Calculated properties

When Co substituting for Ni at the (011) twin boundary in MnP-type NiSi (one solute atom per 0.66 nm²) is calculated with r2SCAN meta-GGA (remark: not checked against measurements), the segregation energy at the most stable site, relative to a substitutional site in bulk NiSi (negative = favorable segregation) is -0.02 eV.